With DD-PBE0 on HSE06 geometries, we obtain for a nearest-neighbor C_O–Ta_Hf pair in ordered Hf0.5Zr0.5O2 (Pc, No. 7) (polar orthorhombic phase, Hf and Zr in alternate (001) planes, charge 0, spin 1/2, on the O site with 2 Hf and 1 Zr at a mean 2.11 Å, about C1 symmetry, nucleus: Ta with 1 C at 1.97 Å and 6 O at 2.04 to 2.26 Å, part of the defect, 1.97 Å from the atom with the most spin) (remark: this charge is never the stable one) a Voronoi atomic spin population ρ of 0.070 electrons.

With HSE06, we obtain for a nearest-neighbor Be_Ga–In_Ga pair in α-gallium mononitride (charge 0, spin 1/2, about C1 symmetry, nucleus: In with 4 N at 2.10 to 2.12 Å, part of the defect, 3.82 Å from the atom with the most spin) a Voronoi atomic spin population ρ of 0.000 electrons.

Calculations on a nearest-neighbor Se_Si–Sn_Si pair in diamond cubic elemental silicon (Fd-3m, No. 227) (charge +1, spin 1/2, about C3v symmetry, nucleus: Si with 4 Si at 2.35 to 2.36 Å, 3.87 Å from the atom with the most spin, mean of 3 alike) with DD-PBE0 on HSE06 geometries (remark: probably depends on the cell's size) yield a Voronoi atomic spin population ρ of 0.007 electrons.

With PBEsol on HSE06 geometries, we obtain for O on As's site next to Si on Ga's site in zinc-blende GaAs (F-43m) (charge +1, spin 1/2, about C1 symmetry, nucleus: Si with 1 O at 1.62 Å and 3 As at 2.38 to 2.48 Å, part of the defect, 3.96 Å from the atom with the most spin) (remark: this charge is never the stable one) a Voronoi atomic spin population ρ of 0.014 electrons.

Calculations on a nearest-neighbor Hf_Al–S_N pair in w-aluminium nitride (charge 0, spin 1, about C3v symmetry, nucleus: Al with 4 N at 1.84 to 1.91 Å, 3.2 Å from the atom with the most spin, mean of 6 alike) with PBEsol on HSE06 geometries yield a Voronoi atomic spin population ρ of 0.033 electrons.

Calculations on Al on Si's site next to B on C's site in 4H-SiC (P63mc) (4H polytype, charge +1, spin 1/2, on the hexagonal site of Si and the quasi-cubic site of C, about Cs symmetry, nucleus: C with 3 Si at 1.86 to 1.89 Å and 1 Al at 1.93 Å, 3.38 Å from the atom with the most spin, mean of 2 alike) with r2SCAN on HSE06 geometries (remark: this charge is never the stable one; probably depends on the cell's size; a mean over unlike nuclei or directions) yield a Voronoi atomic spin population ρ of 0.029 electrons.

With PBEsol on HSE06 geometries, we obtain for a Cr_i center in zinc-blende Si0.5Ge0.5 (F-43m, No. 216) (an ordered alloy, charge +1, spin 5/2, about Td symmetry, nucleus: Si with 4 Ge at 2.40 Å, 4.62 Å from the atom with the most spin, mean of 12 alike) a Voronoi atomic spin population ρ of 0.010 electrons.

With PBEsol on HSE06 geometries, we obtain for a substitutional vanadium impurity at the Ga site in β-gallia (charge +1, spin 1/2, on the Ga site with 6 O at a mean 2.00 Å, about Cs symmetry, nucleus: V with 6 O at 1.87 to 2.07 Å, part of the defect and with the most spin) a Voronoi atomic spin population ρ of 0.956 electrons.

With DD-PBE0 on HSE06 geometries, we obtain for a nearest-neighbor Nb_Zr–Sr_Zr pair in monoclinic zirconium oxide (P2_1/c, No. 14) (charge -2, spin 1/2, about C1 symmetry, nucleus: Zr with 7 O at 1.99 to 2.31 Å, 3.92 Å from the atom with the most spin) a Voronoi atomic spin population ρ of 0.020 electrons.

Calculations on a nearest-neighbor Si_Hf–Cu_i pair in monoclinic hafnium dioxide (P2_1/c, No. 14) (charge 0, spin 1/2, about C1 symmetry, nucleus: Cu with 5 O at 2.02 to 2.23 Å, 1 Si at 2.16 Å and 2 Hf at 2.71 to 2.81 Å, part of the defect and with the most spin) with DD-PBE0 on HSE06 geometries yield a Voronoi atomic spin population ρ of 0.380 electrons.

Calculations on Ga on Ge's site next to S on Ge's site in diamond-cubic Ge (Fd-3m) (at the measured lattice, charge 0, spin 1/2, about C3v symmetry, nucleus: Ge with 4 Ge at 2.45 to 2.46 Å, 9.78 Å from the atom with the most spin, mean of 3 alike) with DD-PBE0 on HSE06 geometries (remark: the cell is far too small for this state; sensitive to the k-mesh) yield a Voronoi atomic spin population ρ of 0.004 electrons.

Calculations on a nearest-neighbor P_Si–Sn_Si pair in α-quartz silicon(IV) oxide (P3_221, No. 154) (charge 0, spin 1/2, about C1 symmetry, nucleus: Si with 4 O at 1.59 to 1.63 Å, 3.34 Å from the atom with the most spin) with HSE06 yield a Voronoi atomic spin population ρ of 0.004 electrons, a N_s↑ − N_s↓ in the atom's PAW sphere of 0.002 electrons, a local p-channel spin population (PAW-sphere projection) of 0.002 electrons and a N_d↑ − N_d↓ in the atom's PAW sphere of 0.001 electrons.